When SbSe2 in C2/m is calculated with r²SCAN+rVV10, the Se–Se nearest-neighbor distance is 2.38 Å and the NN Sb–Se separation is 2.58 Å.
We ran DFT (r2SCAN) on Y6C3TeS2 in C2/m, No. 12 and found that its NN Y–C separation is 2.46 Å, its NN Y–S separation is 2.84 Å and its NN Y–Te separation is 2.99 Å.
We ran r²SCAN+rVV10 on TaTeCl9 in P-1, No. 2 and found that its NN Ta–Cl separation is 2.28 Å and its NN Te–Cl separation is 2.32 Å.
We ran r²SCAN+rVV10 on Ru2I5Cl in Amm2 and found that its NN Ru–Cl separation is 2.37 Å and its NN Ru–I separation is 2.64 Å.
When Zr11Sb18 in I-42d, No. 122 is calculated with DFT (r2SCAN), the NN Zr–Sb separation is 2.83 Å.
We ran DFT (r2SCAN) on RuV3Nb2 in R-3m, No. 166 and found that its NN V–Ru separation is 2.51 Å and its NN Nb–V separation is 2.93 Å.
We ran DFT (r2SCAN) on AgPt6Fe in P4/mmm, No. 123 and found that its NN Fe–Pt separation is 2.72 Å, its Pt–Pt nearest-neighbor distance is 2.72 Å and its NN Pt–Ag separation is 2.78 Å.
When ZnSb2F8 in C2/m, No. 12 is calculated with r²SCAN+rVV10, the NN Sb–F separation is 1.99 Å and the NN Zn–F separation is 2.01 Å.
We ran DFT (r2SCAN) on CeLiSbO in P4/nmm, No. 129 and found that its NN Ce–O separation is 2.35 Å and its NN Li–Sb separation is 2.80 Å.
When WGdSr2O6 in C2/m, No. 12 is calculated with r²SCAN+U, the NN W–O separation is 1.92 Å, the NN Gd–O separation is 2.26 Å and the NN Sr–O separation is 2.54 Å.
We ran DFT (r2SCAN) on Al3Sc5Ca in P6_3/mcm, No. 193 and found that its NN Sc–Al separation is 2.79 Å, its Ca–Ca nearest-neighbor distance is 3.14 Å and its Sc–Sc nearest-neighbor distance is 3.14 Å.
When CsBi in P21/c is calculated with r²SCAN+rVV10, the Bi–Bi nearest-neighbor distance is 3.02 Å and the NN Cs–Bi separation is 3.84 Å.
We ran DFT (r2SCAN) on SnK2F8 in C2/m, No. 12 and found that its F–F nearest-neighbor distance is 1.41 Å, its NN Sn–F separation is 1.97 Å and its NN K–F separation is 2.62 Å.
When Ta10CoBa4O30 in Imm2, No. 44 is calculated with r²SCAN+U, the NN Ta–O separation is 1.90 Å, the NN Co–O separation is 2.17 Å and the NN Ba–O separation is 2.67 Å.
We ran DFT (r2SCAN) on PtTi3O in Cmcm, No. 63 and found that its NN Ti–O separation is 2.10 Å and its NN Ti–Pt separation is 2.62 Å.
When Ga2CuAsSe2 in Cmc2_1, No. 36 is calculated with DFT (r2SCAN), the NN Cu–As separation is 2.34 Å, the NN Ga–As separation is 2.37 Å and the NN Cu–Se separation is 2.45 Å.
We ran DFT (r2SCAN) on LaB2C in Pbam, No. 55 and found that its NN B–C separation is 1.60 Å and its NN La–C separation is 2.73 Å.
When HfTiNb in C2/m is calculated with DFT (r2SCAN), the NN Ti–Nb separation is 2.66 Å and the NN Hf–Nb separation is 2.93 Å.
We ran DFT (r2SCAN) on HfPdAg in C2/m and found that its NN Hf–Pd separation is 2.76 Å and its Ag–Ag nearest-neighbor distance is 2.83 Å.
We ran DFT (r2SCAN) on Cu2Pt9Co in P4/mmm, No. 123 and found that its NN Co–Pt separation is 2.73 Å, its NN Pt–Cu separation is 2.73 Å and its Pt–Pt nearest-neighbor distance is 2.73 Å.
We ran DFT (r2SCAN) on RhCaGe3 in I4mm, No. 107 and found that its NN Rh–Ge separation is 2.38 Å and its NN Ca–Ge separation is 3.22 Å.
We ran r²SCAN+rVV10 on HgSrTl2Br6 in R3, No. 146 and found that its NN Hg–Br separation is 2.76 Å, its NN Sr–Br separation is 2.98 Å and its NN Tl–Br separation is 3.27 Å.
We ran DFT (r2SCAN) on Fe2Sb in P4/nmm, No. 129 and found that its Fe–Fe nearest-neighbor distance is 2.48 Å and its NN Fe–Sb separation is 2.70 Å.
We ran DFT (r2SCAN) on Pt3Sc2Y in P4/mmm, No. 123 and found that its NN Sc–Pt separation is 2.81 Å and its NN Y–Pt separation is 3.05 Å.